Simulation summary

YFeNi4O8 [No. 216] | DFT-PBE | formation energy: -1.27 eV/atom
YAlO3 (yttrium orthoaluminate) [No. 155] | DFT (r2SCAN) | calculated band gap: 4.84 eV
Rb3Co2NiF9 [R-3m] | DFT (r2SCAN) | largest spin moment on one atom: 2.740 μB
ordered Li0.5K0.5F [No. 123] | DFT-PBE | density: 2.222 g/cm³ | mean distance to the nearest neighbour: 2.495 Å | lattice constant a: 3.547 Å | lattice constant c: 4.991 Å | mean distance from the K site to its 6 nearest neighbours: 2.504 Å